Simulation summary

We ran CCSD(T)//ωB97X-D3(BJ) on the gas-phase dissociative ionization e⁻ + BH2(NEtMe) → BH(NEtMe) + H⁺ + 2 e⁻ (remark: not checked against measurements) and found that its 0 K thermochemical limit for the reaction is 18.12 eV.
When the gas-phase reaction e + MgCl(OH) → OH⁺ + MgCl + 2e is calculated with r2SCAN-D4//ωB97X-D3(BJ) (remark: not checked against measurements), the 0 K thermochemical limit for the reaction is 17.44 eV.
We ran r2SCAN-D4//ωB97X-D3(BJ) on the gas-phase dissociative electron attachment e⁻ + V(NMe2)2 → V(NMe2)⁻ + NMe2 (remark: not checked against measurements) and found that its 0 K thermochemical limit for the reaction is 2.74 eV.
When the gas-phase DI channel e⁻ + WBr6 → 2e⁻ + WBr5⁺ + Br is calculated with r2SCAN-D4//ωB97X-D3(BJ) (remark: not checked against measurements), the 0 K thermochemical limit for the reaction is 9.72 eV.